Simulation summary

| Crystal | Symmetry | Theory | Remark | Heat of formation [eV atom⁻¹] |
|---|---|---|---|---|
| monoclinic ZnN₂F₂ | C2/m | PBEsol+D3 | doubtful: the cell isn't fully relaxed | -1.45 |
| trigonal CaInSiH | P3m1 | r2SCAN | - | -0.31 |
| tetragonal Fr₂K₂OI₂ | I4/mmm | r2SCAN | - | -1.56 |
| rhombohedral C₅As₄ | R3c | r2SCAN+D3(BJ) | - | 1.38 |
| tetragonal HfTiMoCu | P4mm | PET-OMat-S (machine-learned potential) | - | -0.13 |
| tetragonal Cs₂WOCl₅ | I4mm | HSE06 | - | -1.67 |
| monoclinic BiSbSTeSe | Cm | BEEF-vdW | - | -0.26 |
| tetragonal Cu₅Ni | P4/mmm | HSE06 | - | 0.05 |
| tetragonal La₃LuAu₄O₄ | I4mm | optPBE-vdW | - | -2.40 |
| monoclinic ordered AgGaS₁.₅Se₀.₅ | C2 | r2SCAN | - | -0.62 |
| Hf3TiC4 | Pmmm | r2SCAN | - | -1.08 |
| AgZnCl3 | Cmc21 | LDA | doubtful: it includes the strain energy of another functional's geometry | -0.94 |
| rhombohedral Ba₂AgCu | R3m | BEEF-vdW | - | -0.19 |
| Ta3NbW2Mo2 | Pmm2 | HSE06 | doubtful: it includes the strain energy of another functional's geometry | -0.14 |
| tetragonal Ti₄GaGe | P4/mmm | r2SCAN | - | -0.46 |
| In5AlN6 | P-4m2 | PET-OMat-S (machine-learned potential) | - | -0.17 |
| IrPtAl2 | Pmmm | r2SCAN+SOC | - | -0.97 |
| LaOsGe3 | I4mm | PET-OMat-S (machine-learned potential) | - | -0.52 |
| cubic NbRhCu₄ | F4̄3m | MACE-MPA-0 (machine-learned potential) | - | -0.10 |
| NaBiSeTe | R3m | r2SCAN | - | -0.75 |
| tetragonal AgAuCdGeTe₄ | I4̄ | SCAN | doubtful: it includes the strain energy of another functional's geometry | -0.16 |
| orthorhombic Pd₃PtS₄ | Fmmm | PBEsol | - | -0.42 |
| Y3IrAg2 | P-3m1 | LDA | - | -0.55 |
| MgCd7S8 | P3m1 | LDA | doubtful: it includes the strain energy of another functional's geometry | -0.80 |